Calculated properties

At the HSE06+D3 level, In3GaTe2Se2 [R3m] (+1.2% biaxial strain in the (0001) plane) shows a theoretical band gap of 0.45 eV.
At the BEEF-vdW level, Y2Ni4AlSi3 [P-4m2, #115] ((001)-plane biaxial strain: +1.6%, cell clamped out of plane) (remark: doubtful) shows a density of states within about 0.2 eV of the Fermi level of 0.550 states/eV per atom.